Calculated properties

The O 1s core level of β-PbO2 (space group P42/mnm) was studied in HSE06, where its core-level binding energy referenced to the Fermi level equals 525.84 eV. The Te 3d5/2 core level of tetragonal ordered HgTe₀.₂₅Se₀.₂₅S₀.₅ (space group I4̄2m, tetragonal) was studied in HSE06, where its core-level binding energy referenced to the Fermi level equals 568.85 eV. The Cr 2p core level of AlB2-type CrB₂ (reference: chromium, in space group 229) was studied in r2SCAN, where its core-level binding energy referenced to the Fermi level equals 573.86 eV. The Cd 3d5/2 core level of chalcopyrite CdSnAs₂ was studied in HSE06, where its core-level binding energy referenced to the Fermi level equals 402.25 eV. Within HSE06, the Sn 3d5/2 core level of cubic ordered Sn₀.₅Ge₀.₅ (space group F4̄3m, cubic) is found to have a core-level binding energy referenced to the Fermi level of 482.58 eV. Within r2SCAN, the V 2p core level of cubic CuV₂S₄ (space group Fd3̄m, cubic) (reference: vanadium, in space group 229) is found to have a core-level binding energy referenced to the Fermi level of 511.84 eV and a core-hole screening contribution to the binding energy shift of -1.06 eV.